Computed values

Task: estimate the DFT (r2SCAN) result for the V$_{O}$–V$_{Sc}$ center in cubic scandium sesquioxide (Ia$\bar{3}$) (charge -3, on the Sc site with 6 O at 2.12 Å) (remark: the vacancy's electrons may be shared out unevenly).
Answer: average Bader charge of 2 O atoms 2.4 Å from the defect center -1.33 e, Bader charge on a single Sc atom at 2.5 Å from the defect centre, the lower of 2 distinct values there 1.63 e, Bader charge of one Sc atom 2.5 Å from the defect center (higher value of the 2 types at that distance) 1.85 e, average Bader charge of 2 O atoms 2.8 Å from the defect center -1.32 e, q$_{Bader}$(Sc) for one atom 2.8 Å from the defect center 1.56 e and q$_{Bader}$(O) for one atom 3.2 Å from the defect center -1.41 e

Task: estimate the r2SCAN+rVV10 result for the reaction Zr* + 4 F* + Htfac(g) → Zr vacancy + ZrF3(tfac)(g) + HF(g) (tfac = trifluoroacetylacetonate) at a top Zr atom (originally bonded to 6 F; already out on the surface, 6.4 Å from its lattice site) on fluorinated m-ZrO$_2$($\bar{1}$11), F areal density 18.0 × 10¹⁴ cm⁻² (in a rebuilt form of the surface, 1.33 nm² cell) (remark: this method missed its lab check on which materials etch; the surface has many rebuilt forms, and lower ones may exist; the surface is metastable, as it has a lower form).
Answer: energy of the overall reaction per atom removed 2.41 eV

Task: estimate the one-shot HSE06 on r2SCAN+rVV10 orbitals and geometries result for a (100)-cut slab of B1-ZnO (Fm-3m) with 8 cationic layers and vacuum on both sides (2×2 cell, with 2 HF taken up on each face per 36 Å² cell) (remark: not checked against measurements; sensitive to the arrangement of H; the k-mesh can miss a band edge).
Answer: mean ionization potential (IP) of the top and bottom surfaces 5.34 eV, EA (average of both surfaces) 2.59 eV and theoretical E$_g$ (counting any surface states) 2.75 eV

Q: What does HISS give for interstitial H in amorphous In-Ga-Sn-Zn oxide (In:Ga:Sn:Zn = 2:1:1:2) (remark: a learned potential made the glass; not checked against measurements; some of its traps are shallow in r2SCAN, and may ionise in a larger cell)?
A: The site-to-site standard deviation of the energy difference between the OH configuration with two adjacent trapped electrons and the hydride configuration (q = -1) is 0.52 eV.

Task: estimate the r2SCAN+rVV10 result for a surface Ru atom (bonded to 9 Ru, and to Si of the adsorbate; 1.2 Å below the adsorbate-free surface's top heavy atom) beside intact adsorbed SiF2 on (2×2)-O_hcp/Ru(0001) at θ_O = 0.25 (coverage 0.99 per nm²) (remark: a bond of the surface opens).
Answer: min. Ru-Ru bond distance 2.56 angstrom, longest Ru–Ru bond 2.80 angstrom and ruthenium–silicon bond distance to the adsorbate 2.39 angstrom

Q: What does binary-encounter-Bethe (BEB) theory on G0W0 levels//ωB97X-D3(BJ) give for gaseous WOCl4 (name: tetrachlorooxotungsten) (remark: not checked against measurements)?
A: The electron collisional ionisation rate coefficient in a Maxwellian plasma with kT_e = 2 eV is 2.8e-16 m³/s, the electron collisional ionisation rate coefficient in a Maxwellian plasma with kT_e = 3 eV is 3e-15 m³/s, the electron collisional ionisation rate coefficient in a Maxwellian plasma with kT_e = 5 eV is 2.3e-14 m³/s and the electron collisional ionisation rate coefficient in a Maxwellian plasma with kT_e = 10 eV is 1.3e-13 m³/s.

Task: estimate the RPBE//r2SCAN+rVV10 result for the etch step *W + *I → WI(g) (the W is an adatom, and takes I from the terrace) on W(110) with a terrace I coverage of 0.9 nm⁻² (1.13 nm² cell) (remark: not checked against measurements; a higher saddle may lie on the way; the saddle may be that of another motion).
Answer: reaction barrier 0.41 eV and activation energy of the reverse reaction, measured from the adsorbed products 0.26 eV

Task: estimate the r2SCAN+rVV10 result for the reaction Ge-Se + H2 → Ge-H + H-Se of one molecule with one Ge-Se bond in amorphous GeSe2 (at one 2.56 Å bond picked for a low transition state, with the attacked Ge bonded to 2 Se, and the leaving Se to 2 Ge at an angle of 111° to the bond, with the molecule beside it, before it reacts) (remark: a learned potential made the glass).
Answer: Bader effective charge of the Ge being attacked 0.73 e, Bader charge on the leaving Se atom -0.55 e, Bader charge on the attacking H atom of the molecule -0.04 e and Bader charge on the transferred H atom 0.00 e

Q: What does optB88-vdW//rev-vdW-DF2 give for NO adsorbed on Hf/N-terminated HfN(100) (remark: the same calculation in rev-vdW-DF2 missed its lab check)?
A: The adsorption energy (negative values indicate binding) is -3.13 eV and the reaction energy to form it from the gases NH$_3$, H$_2$O and H$_2$ is 0.96 eV.

Task: estimate the PBEsol on HSE06 geometries result for the Zn$_{Al}$–V$_{Al}$ center in α-aluminum(III) oxide (R$\bar{3}$c) (charge -2, spin 1, about C1 symmetry, nucleus: Al with 6 O at 1.83 to 1.96 Å, 4.66 Å from the atom with the most spin) (remark: the isotropic part lacks core polarization).
Answer: isotropic ²⁷Al HFCC -8.42 MHz and ²⁷Al anisotropic hyperfine constant b (A∥ = a + 2b) 0.52 MHz

Q: What does r2SCAN+rVV10 give for a gain peak (mostly the Si-O stretch of O bonded to Hf and Si) in the infrared difference spectrum (after less before, reacting groups only, field normal to the surface, 20 cm-1 line width) of the step O-H* + Hf(OiPr)4 → O-Hf(OiPr)3* + iPrOH on SiO$_2$(101) (α-cristobalite, 4.9 single silanols/nm²) (1.6 nm² cell) (remark: not checked against measurements; the product may have lower forms)?
A: The IR intensity increase ΔI per cell, as one line of the same peak height is 270 km/mol.

Task: estimate the B3LYP-D4/C-PCM result for the first transition state in the aqueous oxidation of the Ge-H bond of Ge(SiH3)2(OH)-H (a cluster model of SiGe) by H2O2 (3 further explicit waters, etchant at 1 mol/L, multistep oxidation; at this point: Ge-O forms and 3 H transfers).
Answer: length of the Ge–H bond to the leaving group 1.544 angstrom, modulus of the imaginary frequency ω$_i$ 380 cm-1, Ge-O distance (forming bond) 2.458 angstrom and angle θ between the incipient bond and the bond to the leaving group (LG) 81 degrees